We ran LDA on r2SCAN+rVV10 geometries on the Ir(111)/Pca2_1-Hf$_{0.5}$Zr$_{0.5}$O$_2$(111)/Ir(111) junction in short circuit (6 cation planes thick, ordered alloy, fcc Ir strained to fit the film, abrupt single-domain model, polarization counted from cubic fluorite, polarized from bottom to top, with one O vacancy just above cation plane 1 from the bottom (by its place in the cubic fluorite), on a site that is fourfold in the bulk, one per 45 Å², neutral cell) (remark: not checked against measurements; includes a local reversal of the film's polarization) and found that its formation energy of a vacancy with respect to O$_2$ at 0 K, without correction is 4.07 eV.